DFT results

LaNi [Cmcm, #63] | BLYP | E_f: -0.46 eV per atom [expt.: formation enthalpy -49.6 kJ/mol, or -0.257 eV/atom (298 K, high temperature calorimetry)]
CdI2-type GeI2 [P-3m1] | r²SCAN | E_f: -0.32 eV per atom [expt.: formation enthalpy -92 kJ/mol, or -0.318 eV/atom (298 K)]
diopside (calcium magnesium metasilicate) [C2/c, #15] | vdW-DF-cx | E_f: -3.05 eV per atom [expt.: formation enthalpy -3200.6 kJ/mol (diopside, 298 K)]
B2 cesium chloride | HSE | E_f: -2.06 eV per atom [expt.: formation enthalpy -106.8 kcal/mol, or -2.316 eV/atom (CsCl type, 298 K)]
hexagonal gallium(II) sulfide | r²SCAN | E_f: -0.78 eV per atom [expt.: formation enthalpy -209.3 kJ/mol (298 K)]
Sn2P2Se6 (tin selenohypodiphosphate) [P2_1/c, #14] | HSE | E_f: -0.28 eV per atom
FeB-type manganese monoboride | B3LYP | E_f: -0.10 eV per atom [expt.: formation enthalpy -75.3 kJ/mol (298 K)]
BaGa4Se7 (BGSe) [Pc, #7] | PBE0 | E_f: -1.03 eV per atom